DFT results

Compound; Symmetry; System; Method; Remark; Result
gaseous WCp(CO); -; name: carbonyl(cyclopentadienyl)tungsten; ωB97M-V//ωB97X-D3(BJ); a ground state's spin is unsure; "relative electronic energy of the doublet (sextet = 0) 0.13 eV; relative electronic energy of the quartet state (sextet = 0) 0.29 eV"
non-crystalline SiO2; -; reaction Si-O + H2 → Si-H + H-O of one molecule with one Si-O bond, for one representative 1.63 Å Si–O bond, attacked Si coordinated by 4 O, leaving O by 2 Si, Si–O–Si angle 128°; r²SCAN+rVV10; "this method missed its lab check on reaction energies; a learned potential made the glass"; "Δ_rG at 25 °C and gas partial pressures of 1 bar each 2.17 eV; Δ_rG at 400 °C and gas partial pressures of 1 bar each 2.65 eV; Δ_rG at 900 °C and gas partial pressures of 1 bar each 3.29 eV"
amorphous In2O3; -; O atom (bonded to 3 In at 2.08 to 2.12 Å), defect-free, quenched sample 4; LAK on r²SCAN geometries; "such values missed their lab check; a learned potential made the glass"; ¹⁷O quadrupole coupling constant (C_Q) 2.38 MHz
ferroelectric LiTaO3; R3c; interstitial Ru; HSE06; "a lower state may be missing; less sure for a partly filled d or f shell; an unsure finite-size correction; the host's gap is unsure; this method missed its lab check"; "(5+/4+) charge transition level above the VBM 1.46 eV; (5+/4+) charge transition level below the CBM 4.02 eV"
gaseous TiF2(NH3); -; name: amminedifluorotitanium; B2GP-PLYP-D3(BJ)//ωB97X-D3(BJ); the singlet is spin-contaminated, so the true gap is probably about twice this; relative electronic energy of the singlet (triplet = 0) 0.30 eV
Pt(111)/w-Al0.67Sc0.33N(0001)/Pt(111) capacitor in short circuit; -; 8 cation planes thick, ordered alloy with zigzag chains of the rarer cation, fcc Pt strained to fit the film, abrupt single-domain model, with 1/3 N removed for each outermost cation at its top interface, polarized away from the top interface; r²SCAN+rVV10; not checked against measurements; n-type Schottky barrier shift at the top interface with respect to the stoichiometric case -0.24 eV
HZO (HfZrO4); No. 7; complex of a Zr monovacancy and H in an interstitial position (V_Zr–H_i), polar orthorhombic phase, Hf and Zr in alternate (001) planes, charge -3, atom: O with 2 Hf at 2.06 to 2.09 Å and 1 Zr at 2.13 Å, 2.3 Å from the defect; r²SCAN; -; "ground-state Bader charge of O -1.27 e; Bader charge difference Δq of O (defective minus pristine crystal) 0.07 e"
gas-phase electron-impact dissociative ionization e + IrOF2 → IrOF⁺ + F + 2e; -; -; CCSD(T)//ωB97X-D3(BJ); "not checked against measurements; some of this molecule's thresholds have a large triples correction"; 0 K thermochemical threshold energy 13.67 eV
N2O adsorbed on Ru(0001) bearing a monolayer H overlayer in fcc hollows; -; not dissociated, surface concentration 0.99E14 cm-2; r²SCAN+rVV10; -; "surface preparation energy (distortion to the adsorption geometry) 0.00 eV; molecular deformation energy on adsorption 0.00 eV; interaction energy (E_int) of the distorted fragments, adsorbate and surface -0.21 eV; nonlocal dispersion contribution to the adsorption energy -0.15 eV; change in zero-point energy upon adsorption 0.01 eV; maximum adsorbate vibrational wavenumber (harmonic approximation) 2332 cm^-1"
amorphous InGaZnO4; -; Ga atom (bonded to 4 O at 1.79 to 1.90 Å), defect-free, quenched sample 3; LAK on r²SCAN geometries; "such values missed their lab check; a learned potential made the glass"; ⁷¹Ga quadrupolar coupling constant C_Q -14.1 MHz
surface reaction cyclo[C(CCH2)CHCHCHCH]* → cyclo[C(CCH2)CCHCHCH]* + H* on a CsCl-type RuSi(110) surface terminated by both Ru and Si; -; -; harmonic transition-state theory on optB88-vdW//rev-vdW-DF2; "the same calculation in rev-vdW-DF2 missed its lab check on barriers; the barrier may be too low, as DFT didn't follow the whole path"; "log10 k_f(200 °C) in s⁻¹ 5.4; log10 k_f(300 °C) in s⁻¹ 6.9; log10 k_f(400 °C) in s⁻¹ 8.0; base-10 logarithm of the per-site reverse rate constant in s⁻¹ at 300 °C and unit coverages 3.8; log10 of the probability of reaction per surface impingement from the gas at 300 °C 0.0"
amorphous InGaZnO_x (In/Ga/Zn molar ratio 4/1/1); -; "O atom (bonded to 3 In and 1 Zn; 3.68 Å from the defect) at an O vacancy holding one H (charge +1; as H on metal; the missing O was bonded to 2 In, 1 Ga and 1 Zn; nearest metals Ga at 2.0 Å, Zn at 2.2 Å, In at 2.4 Å, In at 2.6 Å and In at 2.8 Å)"; r²SCAN; "such values missed their lab check; a learned potential made the glass"; "¹⁷O quadrupole coupling constant (C_Q) 1.14 MHz; quadrupolar asymmetry parameter η_Q 0.82"